Crystal, Case, Functional, Remark, Result
gaseous SiMe3(O2CH), name: (formato)trimethylsilane, CCSD(T)//ωB97X-D3(BJ), not checked against measurements; the ion is at best metastable, EA_ad -0.87 eV; vertical photodetachment energy of the anion 1.28 eV
gaseous ZrFCl, name: chlorofluorozirconium, PBE0-D3(BJ)//ωB97X-D3(BJ), not checked against measurements; a ground state's spin is unsure, EA_ad 1.09 eV; vertical photodetachment energy of the anion 1.22 eV
gaseous Zr(NH2)3(NMe2), name: triamido(dimethylamido)zirconium, PBE0-D3(BJ)//ωB97X-D3(BJ), not checked against measurements; more diffuse functions might bind the anion more; the ion is at best metastable, EA_ad -0.51 eV; vertical photodetachment energy of the anion 0.20 eV
gaseous ZrCpMe2, name: (cyclopentadienyl)dimethylzirconium, B2GP-PLYP-D3(BJ)//ωB97X-D3(BJ), not checked against measurements; a ground state's spin is unsure, EA_ad 0.39 eV; vertical photodetachment energy of the anion 0.45 eV
gaseous Mn(OAc)2, name: bis(acetato)manganese, r2SCAN-D4//ωB97X-D3(BJ), not checked against measurements; a ground state's spin is unsure, EA_ad 0.40 eV; vertical photodetachment energy of the anion 1.56 eV
gaseous YF, name: yttrium monofluoride, B2GP-PLYP-D3(BJ)//ωB97X-D3(BJ), not checked against measurements; more diffuse functions might bind the anion more, EA_ad 0.11 eV; vertical photodetachment energy of the anion 0.13 eV
gaseous BeF2, name: beryllium difluoride, r2SCAN-D4//ωB97X-D3(BJ), not checked against measurements; the ion is at best metastable, EA_ad 0.09 eV; vertical photodetachment energy of the anion 0.68 eV
gaseous Hf(NMe2)2, name: bis(dimethylamido)hafnium, r2SCAN-D4//ωB97X-D3(BJ), not checked against measurements; more diffuse functions might bind the anion more; the ion is at best metastable, EA_ad 0.25 eV; vertical photodetachment energy of the anion 0.26 eV
gaseous GeMe3(O2CH), name: (formato)trimethylgermane, B2GP-PLYP-D3(BJ)//ωB97X-D3(BJ), not checked against measurements; the ion is at best metastable, "AEA (anion consists of loosely bound fragments) -0.63 eV; VDE (fragmented anion, loosely held together) 3.08 eV"
gaseous Hf(NEt2)3, name: tris(diethylamido)hafnium, B2GP-PLYP-D3(BJ)//ωB97X-D3(BJ), not checked against measurements; more diffuse functions might bind the anion more, EA_ad 0.07 eV; vertical photodetachment energy of the anion 0.10 eV
gaseous TeOF, name: fluorooxotellurium, ωB97M-V//ωB97X-D3(BJ), -, EA_ad 1.98 eV
gaseous ZrF3(C2H4), name: (ethylene)trifluorozirconium, ωB97M-V//ωB97X-D3(BJ), not checked against measurements, EA_ad 1.89 eV
gaseous In(allyl)Me, name: (allyl)(methyl)indium, CCSD(T)//ωB97X-D3(BJ), not checked against measurements; a structure keeps a stray imaginary mode, EA_ad 1.65 eV; vertical photodetachment energy of the anion 2.22 eV
gaseous Rh(MeCp)(C4H6), name: (butadiene)(methylcyclopentadienyl)rhodium, r2SCAN-D4//ωB97X-D3(BJ), not checked against measurements; the ion is at best metastable, "electron affinity (adiabatic, anion rearranged) -0.27 eV; VDE (rearranged anion) 1.50 eV"
gaseous W(CO)3(CNMe), name: tricarbonyl(methyl isocyanide)tungsten, ωB97M-V//ωB97X-D3(BJ), not checked against measurements, EA_ad 1.45 eV
gaseous SiMeF3, name: trifluoro(methyl)silane, r2SCAN-D4//ωB97X-D3(BJ), this method's mean absolute error is over its lab check's limit; the ion is at best metastable, EA_ad -0.79 eV